PBEsol ΔSCF on r2SCAN geometries run on ZnGaInO₄ in P2/m, Si substituting for Ga paired with N substituting for O, Ga and Zn ordered in rows, charge +2, on the O site with 2 Ga at 1.90 Å and 2 Zn at 1.99 to 2.34 Å, atom: O with 1 N at 1.59 Å, 1 Si at 1.82 Å and 1 In at 2.24 Å, 1.6 Å from the defect (remark: such values missed their lab check) finished: oxygen 1s core-electron binding energy minus its value at the same site in the defect-free lattice = 1.91 eV, O 1s core-level binding energy shift relative to the average over O sites in the perfect crystal = 1.79 eV